First-principles data

NiBe7 [No. 225] | DFT-r2SCAN | magnetic moment per atom: 0.00 μB/atom